Calculations on Fe at the In position (Fe_{In}) in c-indium oxide (In site in a shell of 6 O, mean radius 2.19 Å, charge states +1 and 0 with net moments of 4 μB and 5 μB respectively) with HISS (remark: such values missed their lab check) yield a vertical transition energy for radiative electron capture, initial charge state +1 of 1.56 eV.
Calculations on a C atom (in C2H6Al; bonded to 3 H and Al; one of 2 alike) of the adsorbed product of the step Si-H* + AlMe3 → Si-AlMe2* + CH4 on Si(100)-(2×1), with one H on each dimer atom (coverage 0.85 per nm²) with r²SCAN+rVV10 (remark: the product may have lower forms) yield a minimum bond distance r_min(C–H) of 1.09 Å, a length of the longest carbon–hydrogen bond of 1.10 Å, a bond length d(C-Al) of 1.95 Å and a z − z(top heavy atom of the adsorbate-free surface) of 3.6 Å.
Calculations on a germanium–silicon divacancy (V_{Ge}–V_{Si}) in zincblende Si0.5Ge0.5 (an ordered alloy, charge +1, spin 1/2, about Cs symmetry, nucleus: Si with 4 Ge at 2.39 to 2.43 Å, 3.92 Å from the atom with the most spin, mean of 2 alike) with PBEsol on HSE06 geometries yield a spin-up minus spin-down electron count in the atom's Voronoi cell of 0.015 electrons.
Calculations on the band of the C-C stretch of CH bonded to two C and Hf (mixed with the bend of CH bonded to two C and Hf; the highest in wavenumber of 4 such; one mode per cell) at the reacting site after the step O-H* + Hf(MeCp)2Me(OMe) → O-Hf(MeCp)2(OMe)* + CH4 on hydroxylated α-Al2O3(0001), with 15.3 bridging OH per nm² (1.4 nm² cell) with PBEsol (remark: not checked against measurements; the product may have lower forms) yield an absolute IR intensity A per cell (E-field perpendicular to the surface) of 0.0 km/mol.
Calculations on the reaction of adsorbed cyclo[CH(O)CH2CH2CHCHCH] with adsorbed O to adsorbed cyclo[CH(O)CH2CHCHCHCH] and OH on Rh(111) with harmonic transition-state theory on r²SCAN+rVV10//rev-vdW-DF2 (remark: the same calculation in rev-vdW-DF2 missed its lab check on barriers; the slab's lower magnetic state isn't used) yield a 200 °C forward rate constant per site at unit coverages, log10(k/s⁻¹) of -0.6, a 300 °C forward rate constant per site at unit coverages, log10(k/s⁻¹) of 1.8, a 400 °C forward rate constant per site at unit coverages, log10(k/s⁻¹) of 3.5 and a log₁₀(k_−1/s⁻¹), reverse step, per site with θ = 1 for each reacting adsorbate, T = 300 °C of 1.7.
Calculations on the gas-phase reaction ZrI4 + NH3 → ZrI3(NH2) + HI with transition-state theory on ωB97M(2)//PBE0-D3(BJ) (remark: not checked against measurements; the barrier from the reactants' complex may be much higher) yield a log10 of the effective first-order rate constant in s⁻¹ for 100 Pa of coreactant at 200 °C of -6.0, a log10 of the effective first-order rate constant in s⁻¹ for 100 Pa of coreactant at 300 °C of -4.3 and a log10 of the effective first-order rate constant in s⁻¹ for 100 Pa of coreactant at 400 °C of -3.1.
With transition-state theory on HSE06-D3(BJ)//r²SCAN+rVV10, we obtain for the reaction O-H* + HfCp(NMe2)3 → O-Hf(C5H5)(NMe2)2* + HNMe2 (HfCp(NMe2)3 = (cyclopentadienyl)tris(dimethylamido)hafnium) at a full inhibitor layer of pivalic acid (bound by tBuCOOH + OH* → C5H9O2* + H2O; 2.8 per nm²) on amorphous SiO2 with 4.1 OH per nm² (1.45 nm² cell, gas at 10 Pa) (remark: not checked against measurements; a spectator ligand has slipped on or left its metal; one patch of a glass that a learned potential made; the slab has a lower form; with estimated vibrations) a log10(r_net / s⁻¹) per site at 150 °C, competing reactions neglected of -15.2, a log10(r_net / s⁻¹) per site at 250 °C, competing reactions neglected of -13.5 and a log10(r_net / s⁻¹) per site at 350 °C, competing reactions neglected of -12.3.
Calculations on the gas-phase dissociative ionization e⁻ + Si(OEt) → Si⁺ + OEt + 2 e⁻ with ωB97M-V//ωB97X-D3(BJ) (remark: not checked against measurements; a structure keeps a stray imaginary mode) yield a thermochemical reaction threshold ΔE(0 K) of 12.42 eV.
Calculations on HfCl4 adsorbed on a full inhibitor layer of ethanol (bound by EtOH → C2H5O* + ½ H2; 6.7 per nm²), less one molecule per cell, on bare W(110) (1.48 nm² cell) with optB88-vdW//r²SCAN+rVV10 (remark: not checked against measurements; it binds more strongly between the inhibitors; the reference layer relaxed to a lower form) yield an adsorption energy of the intact molecule, negative when bound of -0.50 eV.
Calculations on In4Rb (space group I4/mmm, #139) (crystal structure from r2SCAN) with HSE06 yield a ballistic conductance per unit area across the (001) plane of 0.175 ×10¹⁵ S/m², a ballistic conductance per unit area across the (100) plane of 0.401 ×10¹⁵ S/m², a ballistic conductance per unit area across the (110) plane of 0.378 ×10¹⁵ S/m², a ballistic conductance per unit area across the (101) plane of 0.380 ×10¹⁵ S/m² and a ballistic conductance per unit area across the (111) plane of 0.367 ×10¹⁵ S/m².
With PBE0-D3(BJ)//ωB97X-D3(BJ), we obtain for the gas-phase ion-pair formation e⁻ + CF3CF=CH2 → CH2CFCF2⁺ + F⁻ + e⁻ (parent molecule: 2,3,3,3-tetrafluoropropene) (remark: not checked against measurements) a thermochemical reaction threshold ΔE(0 K) of 9.67 eV.
Calculations on a free-standing (01-11) film of 6 cation layers cut from hexagonal (P-3m1) La2O3 (indices based on a 3.9 × 3.9 × 6.1 Å unit cell, 2×1 supercell, coverage of 3 H2O per 55 Å² on each side) with one-shot HSE06 on r²SCAN+rVV10 orbitals and geometries (remark: not checked against measurements; sensitive to the arrangement of H) yield a change in ionization potential relative to the bare film (from the bulk VBM, averaged over both surfaces) of 0.26 eV.
With RPBE//rev-vdW-DF2, we obtain for H2O/IrSi(011), Si-terminated, axes b < a < c (remark: the same calculation in rev-vdW-DF2 missed its lab check on binding energies) a Gibbs adsorption energy within the harmonic approximation at 200 °C and 10 Pa of 0.79 eV, a Gibbs adsorption energy within the harmonic approximation at 300 °C and 10 Pa of 1.01 eV and a Gibbs adsorption energy within the harmonic approximation at 400 °C and 10 Pa of 1.23 eV.
Calculations on an In atom (bonded to 4 O and 1 H; to 4 O without the defect; 2.15 Å from the defect) at interstitial H (charge -1; as H on metal; nearest metals Zn at 1.6 Å, In at 2.1 Å, Zn at 2.8 Å, In at 3.0 Å and Ga at 3.3 Å) in amorphous InGaZnO4 with HSE06 on r²SCAN geometries (remark: such values missed their lab check, which had only other elements; a learned potential made the glass; usually not the lowest form at this charge) yield a ¹¹⁵In nuclear quadrupole coupling constant (C_Q) of -117 MHz.
Calculations on the gas-phase dissociation InH3(py) → InH3 + pyridine (py: pyridine) with CCSD(T)//ωB97X-D3(BJ) (remark: not checked against measurements) yield a bond dissociation energy D_0 of 0.87 eV.
With HSE06 on r²SCAN geometries, we obtain for a Zn atom (bonded to 4 O at 1.92 to 2.12 Å) in non-crystalline Ga-Zn oxide of metal composition Ga:Zn = 1:2 (melt-quench model no. 1, without defects) (remark: such values missed their lab check; a learned potential made the glass) a ⁶⁷Zn NMR quadrupolar coupling parameter C_Q of -20.8 MHz.
With transition-state theory on HSE06-D3(BJ)//r²SCAN+rVV10, we obtain for the reaction O-H* + hexyne → O-(hexyne·H)* (hexyne = 3-hexyne) on Cu2O(100) with 5.6 bridging OH per nm² (a model of copper's native oxide) (1.43 nm² cell, gas at 10 Pa) (remark: r2SCAN+rVV10 missed its lab check on sticking probabilities; a lower path may exist) a k_B T² d ln k/dT for the reaction from the adsorbed state at 250 °C of 1.93 eV, a log k (base 10, k in s⁻¹) for the surface reaction from the adsorbed state at 250 °C of -7.3, a log10 k_r (reverse reaction, k_r in s⁻¹) at 250 °C of -11.7 and a log10 of the reaction probability per impingement at T = 250 °C of -16.9.
With r²SCAN+rVV10, we obtain for W grown pseudomorphically on Ag(111) (remark: this method missed its lab check on wetting) an incremental formation energy per atom of layer 1 vs. unstrained bulk metal (negative values indicate wetting) of 2.26 eV, a formation energy per atom of monolayer 2 relative to the unstrained bulk metal of -0.09 eV, a formation energy per atom of monolayer 3 relative to the unstrained bulk metal of 0.48 eV, a Δγ for the first monolayer, bulk-metal reference of 5.02 J/m^2, a cohesive energy per atom of the first monolayer on the substrate, including film–substrate bonding, vs. free atoms (positive = bound) of 6.10 eV and a first-monolayer subsurface energy relative to the surface overlayer, per atom (negative if burial is favoured) of -0.50 eV.
Calculations on a Si atom (bonded to 1 H at 1.49 Å and 3 C at 1.85 to 1.88 Å; bonded to the added H; 0.9 Å into the 4H-SiC from the interface at the Si face (0001) of 4H-SiC) at interstitial H (charge -1; 0.6 Å into the amorphous SiO2 from the interface at the Si face (0001) of 4H-SiC) in a stack of SiO2/4H-SiC structure with polar interfaces with r²SCAN ΔSCF on HSE06 geometries (remark: atoms' shifts narrowly missed their lab check; one small model of the interface; the frozen core made Si's shifts 12% too large in test molecules) yield a Si 2p core-level shift relative to the mean binding energy inside defect-free 4H-SiC of -0.75 eV.
With LC-ωPBE-D3(BJ)/SMD//B3LYP-D4, we obtain for the aqueous oxidation of the Si-Si bond of SiH3-SiH3 (a cluster model of silicon) by H2O2 with NH3 (stepwise oxidation mechanism, with 3 additional explicit waters, etchant as a preformed complex at 1 M) (remark: this method missed its lab check; the change with temperature is unreliable) a lg(k/s⁻¹) per bond from Eyring theory at 80 °C and c(preassociated etchant) = 1 mol/L of -4.6.
With LAK on r²SCAN geometries, we obtain for an H atom (of a hydroxyl; nearest O at 0.979 and 1.86 Å; its O has Ga at 1.95 Å (which has 4 O), Zn at 2.02 Å (4 O), Zn at 2.25 Å (5 O)) at interstitial H (charge -1; as a hydroxyl; nearest metals Ga at 2.3 Å, Zn at 2.5 Å, Zn at 2.5 Å, Zn at 2.5 Å and Ga at 2.6 Å) in amorphous phase of In-Ga-Zn-O with 4:2:3 cation stoichiometry (remark: such values missed their lab check, which had only other elements; a learned potential made the glass; it may ionize in a larger cell; metals trap two of the electrons, and in HSE06 such forms are almost never as stable as charge +1) an electric quadrupole coupling constant C_Q of the ²H nucleus of 0.250 MHz and an EFG tensor asymmetry of 0.03.
With HSE06 on r²SCAN geometries, we obtain for an In atom (bonded to 5 O; 3.48 Å from the defect) at an O vacancy holding one H (charge -1; as H on metal; the missing O was bonded to 2 In, 1 Ga and 1 Zn; nearest metals Ga at 2.1 Å, In at 2.1 Å, Zn at 2.4 Å, In at 2.5 Å and In at 3.6 Å) in amorphous In-Ga-Zn oxide (In:Ga:Zn = 3:2:1) (remark: such values missed their lab check, which had only other elements; a learned potential made the glass; metals trap two of the electrons, and in HSE06 such forms are almost never as stable as charge +1; includes a lasting rearrangement of the glass) a ¹¹⁵In nuclear quadrupole coupling constant (C_Q) of -232 MHz.
With HISS, we obtain for S on O's site in monoclinic ZrO2 (space group P21/c) (on the O site with 3 Zr neighbours at a mean 2.09 Å, net spin 1 μB at charge +1 and 0 μB at charge 0) (remark: it has rearranged away from the named sites; one charge is never the lowest (negative U); from an extrapolated curve; such barriers missed their lab check, and real ones can be far lower) a classical activation energy for electron capture at charge +1, from the CC diagram of 0.90 eV.
With B3LYP-D4/C-PCM, we obtain for the intermediate in the aqueous cleavage of the Si-O bond of SiH3-OH by F⁻ (3 further explicit waters, etchant at 1 mol/L, associative path; at this point: adduct) a Si–O(leaving group) distance of 1.852 Å, a new Si–F bond length of 1.780 Å and an angle θ between the newly formed bond and the bond to the leaving group (LG) of 177 degrees.
With LAK on r²SCAN geometries, we obtain for GaAs (F-43m) with 6.25% of the Ga atoms replaced by Mg (1.4×10²¹ cm⁻³) (neutral dopants in a periodic supercell, undoped r2SCAN lattice parameters, without SOC) (remark: not checked against measurements) a position of the L conduction-band minimum relative to E_c before doping of 0.276 eV and a change from undoped to doped in the band-edge-referenced energy of the L conduction valley of -0.029 eV.
With ωB97M-V//ωB97X-D3(BJ), we obtain for IrS2⁻(g) → IrS(g) + S⁻(g) (remark: not checked against measurements; unsure, as CCSD(T) disagrees) a 0 K dissociation energy of 4.85 eV.
Calculations on the ligand transfer F* + TiCl4 → Cl* + TiFCl3, which hands Cl to a top Hf atom (originally bonded to 6 F) on HfF4(100) (1.52 nm² cell) with transition-state theory on rev-vdW-DF2//r²SCAN+rVV10 (remark: r2SCAN+rVV10 missed its lab check on barriers; a higher saddle may lie on the way; a lower path may exist; the products lie above the transition state; the saddle may be that of another motion) yield a log10 of the rate per empty site in s⁻¹ for gas-phase reactant at 1 Torr crossing the barrier at 150 °C of 2.0, a log10 of the rate per empty site in s⁻¹ for gas-phase reactant at 1 Torr crossing the barrier at 250 °C of 1.6, a log10 of the rate per empty site in s⁻¹ for gas-phase reactant at 1 Torr crossing the barrier at 350 °C of 1.4, a log10 k (k in s⁻¹) at 150 °C, starting from the adsorbed state of 8.8, a log10 k (k in s⁻¹) at 250 °C, starting from the adsorbed state of 9.6 and a log10 k (k in s⁻¹) at 350 °C, starting from the adsorbed state of 10.1.
Calculations on gaseous SnF4(NHMe2) (name: (dimethylamine)tetrafluorotin) with binary-encounter-Bethe (BEB) theory on Hartree-Fock orbitals with an ωB97M-V threshold (remark: not checked against measurements) yield a Maxwellian electron-impact ionization rate coefficient at T_e = 2 eV of 4.7e-17 m³/s, a Maxwellian electron-impact ionization rate coefficient at T_e = 3 eV of 6.8e-16 m³/s, a Maxwellian electron-impact ionization rate coefficient at T_e = 5 eV of 7.4e-15 m³/s and a Maxwellian electron-impact ionization rate coefficient at T_e = 10 eV of 5.8e-14 m³/s.
Calculations on N2 on fluorinated monoclinic HfO2(-111) with 18.3 F/nm² (undissociated, 0.76 molecules/nm²) with r²SCAN+rVV10 (remark: the surface is metastable, as it has a lower form) yield a min. d(N–Hf), adsorbate N to surface Hf of 2.93 Å and a largest change in N-N bond length on adsorption of -0.001 Å.
Calculations on the aqueous cleavage of the Si-N bond of Si(NHSiH3)2(OH)-NHSiH3 (a cluster model of silicon nitride) by HF2⁻ with NH4⁺ (3 further explicit waters, etchant at 1 mol/L, its parts already together, associative path) with ωB97M-V/SMD//B3LYP-D4 (remark: this method missed its lab check; ωB97M-V's Si-N barriers are far below those from measured etch rates) yield a maximum Gibbs energy rise from the reactants or any minimum to a later transition state at 25 °C of 57.2 kJ/mol and a lg(k/s⁻¹) per bond from Eyring theory at 25 °C and c(preassociated etchant) = 1 mol/L of 2.8.
With r2SCAN, we obtain for Co_Ru substitution at the Σ3 (112)[1-10] STGB in CsCl-type RuAl (GB solute coverage = 1.15 atoms nm⁻²) a shortest Co–Ru interatomic distance of 2.47 Å, a shortest Co–Al interatomic distance of 2.55 Å, a q_Bader(Co solute) of -0.39 e and a segregation-induced normal expansion of the grain boundary, relative to the undecorated boundary of -0.01 Å.
With transition-state theory on rev-vdW-DF2 with r²SCAN+rVV10's prefactor, we obtain for a single Cu adatom on monolayer WSe2 (remark: the same calculation in r2SCAN+rVV10 missed its lab check on barriers; only a scale, as the barrier is under 3 kT) a per-path rate constant for hopping in the lowest-barrier direction at 400 °C of 4.8e+11 s⁻¹.